DFT results

Task: estimate the r2SCAN result for Hf₃Sc₅N₈(011̄2) surface (#166) (Sc₃HfN₄-terminated, with Sc₂Hf₂N₄ beneath).
Answer: vacuum work function 2.03 eV